DFT results

| Formula | Space group | System | Theory | Remark | Result |
|---|---|---|---|---|---|
| Ni7W6(10-11) surface | R-3m | 12.1-Å-thick slab | r2SCAN+rVV10 | - | surface energy γ 3.65 J/m^2 |
| Pd5ZrAs | P4/mmm | neutral As_Pd (11-fold site), 28 atoms per supercell, pure elements as reference | TM | doubtful: it includes the strain energy of another functional's geometry | energy of formation 1.54 eV |
| Al7Ag4 | P1 | neutral Al_Ag (site 3 of 4), 33-atom simulation cell | HISS | - | density of states within about 0.4 eV of the Fermi energy 0.255 states/eV per atom |
| Au3Pt(11-20) surface | R-3m | 7.1-Å-thick slab | DFT (LDA) | doubtful | density of states within about 0.2 eV of the Fermi energy 0.507 states/eV per atom |
| MgRh3B | Amm2 | neutral Mg-on-Rh antisite (14-fold site), 30-atom cell | DFT-HSE06 | - | density of states within about 0.4 eV of the Fermi energy 0.451 states/eV per atom |
| cubic perovskite cesium cadmium fluoride | Pm-3m | Hg_Cd, 1 in every 7 substituted | DFT-HSE06 | doubtful: it includes the strain energy of another functional's geometry | substitution energy 2.46 eV |
| wurtzite-derived magnesium germanium nitride | - | Pd_Ge, 1 in every 8 substituted | DFT-PBEsol | - | substitution energy 5.62 eV |
| Cr2MnAg2S6(110) surface | C2/m | 10.1-Å-thick slab | DFT-r2SCAN | - | maximum local spin moment 3.296 Bohr magnetons |